DFT results

carbon-doped P6₃mc InN with 1.39% substitution on the indium sublattice (4.5×10²⁰ dopant atoms/cm³), neutral dopant superlattice, lattice fixed at the undoped r2SCAN value, Cs site, without SOC; DFT (r2SCAN) (remark: the same calculation in HSE06 missed its lab check); c-axis electron conductivity mass of the pristine host under equivalent rigid-band n-type doping: 0.314 m_e; optical mass tensor component normal to c for undoped host bands rigidly filled to the same electron density: 0.344 m_e
GaAlAs2 (P-4m2) with Be on 6.25% of the Al sites (6.8×10²⁰ cm⁻³), ordered alloy, periodic array of neutral dopants, at the undoped r2SCAN lattice, no spin-orbit coupling; TASK on r2SCAN geometries (remark: the same calculation in HSE06 missed its lab check); hole optical effective mass along c from the rigid bands of the pristine host at equal carrier density: 0.475 m_e; m_opt,⊥c of the pristine host under rigid-band hole doping to the same carrier concentration: 0.480 m_e
Zn2SnO4 (P4122) with Ti on 3.12% of the Zn sites (7.7×10²⁰ cm⁻³), periodic array of neutral dopants, site beside 6 O, at the undoped r2SCAN lattice, no spin-orbit coupling; TASK on r2SCAN geometries (remark: the same calculation in HSE06 missed its lab check); c-axis electron conductivity mass of the pristine host under equivalent rigid-band n-type doping: 0.421 m_e; optical mass tensor component normal to c for undoped host bands rigidly filled to the same electron density: 0.414 m_e
P-3m1 HfS2 doped with 6.2×10^20 cm^-3 Cl on S sites (2.08% substitution), bulk layered material, ordered neutral dopants, lattice constants fixed at pristine r2SCAN+rVV10 values, SOC neglected; LAK on r2SCAN+rVV10 geometries (remark: the same calculation in HSE06 missed its lab check); c-axis electron conductivity mass of the pristine host under equivalent rigid-band n-type doping: 3.81 m_e; optical mass tensor component normal to c for undoped host bands rigidly filled to the same electron density: 0.520 m_e
α-Ga2O3 (R-3c) doped with Cl on 4.17% of the O sites (2.6×10²¹ cm⁻³), periodic dopants in charge state q = 0, undoped lattice parameters from r2SCAN, w/o SOC; LAK on r2SCAN geometries (remark: the same calculation in HSE06 missed its lab check); c-axis electron conductivity mass of the pristine host under equivalent rigid-band n-type doping: 0.559 m_e; optical mass tensor component normal to c for undoped host bands rigidly filled to the same electron density: 0.521 m_e
γ-InSe (R3m) with P on 2% of the Se sites (3.4×10²⁰ cm⁻³), bulk layered crystal, periodic array of neutral dopants, site beside 3 In (in its layer's lower half, along z), at the undoped r2SCAN+rVV10 lattice, site symmetry 3m, no spin-orbit coupling; TASK on r2SCAN+rVV10 geometries (remark: the same calculation in HSE06 missed its lab check; another form is close in energy, and other methods may prefer it); hole optical effective mass along c from the rigid bands of the pristine host at equal carrier density: 0.238 m_e; m_opt,⊥c of the pristine host under rigid-band hole doping to the same carrier concentration: 1.33 m_e
γ-InSe:Cl (R3m) with 6.25% of Se replaced by Cl (1.1 × 10^21 cm^-3), bulk layered host, neutral dopant superlattice, site next to 3 In on the +z side of its layer, pristine r2SCAN+rVV10 lattice constants, without spin-orbit coupling; r2SCAN on r2SCAN+rVV10 geometries (remark: the same calculation in HSE06 missed its lab check); c-axis electron conductivity mass of the pristine host under equivalent rigid-band n-type doping: 0.401 m_e; optical mass tensor component normal to c for undoped host bands rigidly filled to the same electron density: 0.405 m_e
Si-doped Zn2SnO4 (P4122), 6.25% Si_Zn, 1.5×10²¹ cm⁻³, dopants: neutral and periodic, site neighbors: 4 O, lattice: undoped r2SCAN, site symmetry: 2, SOC: off; TASK on r2SCAN geometries (remark: the same calculation in HSE06 missed its lab check; another form is close in energy, and other methods may prefer it); c-axis electron conductivity mass of the pristine host under equivalent rigid-band n-type doping: 0.599 m_e; optical mass tensor component normal to c for undoped host bands rigidly filled to the same electron density: 0.630 m_e